DFT results

Zr2Ni6Ge (P-3m1)
functional: r2SCAN
mean Bader basin volume (Zr): 13.3 Å³
mean Bader basin volume (Ni): 13.0 Å³
mean Bader basin volume (Ge): 14.6 Å³

tetragonal Y<sub>2</sub>Pt<sub>4</sub>In<sub>3</sub>Ge (P-4m2)
functional: r2SCAN
mean Bader basin volume (Y): 16.6 Å³
mean Bader basin volume (Pt): 25.0 Å³
mean Bader basin volume (In): 18.7 Å³
mean Bader basin volume (Ge): 18.1 Å³

orthorhombic PtAg<sub>5</sub> (Cmmm)
functional: r2SCAN
mean Bader basin volume (Pt): 19.6 Å³
mean Bader basin volume (Ag): 16.3 Å³

hexagonal ordered Ba<sub>0.5</sub>Sr<sub>0.5</sub>S (P6<sub>3</sub>/mmc)
functional: r2SCAN+rVV10
mean Bader basin volume (Ba): 27.9 Å³
mean Bader basin volume (Sr): 19.1 Å³
mean Bader basin volume (S): 35.6 Å³

orthorhombic Ho<sub>3</sub>Cu<sub>4</sub>Ge<sub>4</sub> (Immm)
functional: r2SCAN
mean Bader basin volume (Ho): 15.8 Å³
mean Bader basin volume (Cu): 14.3 Å³
mean Bader basin volume (Ge): 21.0 Å³

C13H11BrO2 (P21)
functional: r2SCAN+rVV10
mean Bader basin volume (C): 9.2 Å³
mean Bader basin volume (H): 6.4 Å³
mean Bader basin volume (O): 16.1 Å³
mean Bader basin volume (Br): 36.5 Å³

monoclinic RbCdI<sub>3</sub>·H<sub>2</sub>O (Cc)
functional: r2SCAN+rVV10
mean Bader basin volume (Rb): 29.6 Å³
mean Bader basin volume (Cd): 22.4 Å³
mean Bader basin volume (O): 20.2 Å³
mean Bader basin volume (H): 2.9 Å³
mean Bader basin volume (I): 51.9 Å³

monoclinic La<sub>6</sub>CBi<sub>3</sub> (P2<sub>1</sub>/c)
functional: r2SCAN+rVV10
mean Bader basin volume (La): 28.8 Å³
mean Bader basin volume (C): 19.6 Å³
mean Bader basin volume (Bi): 45.2 Å³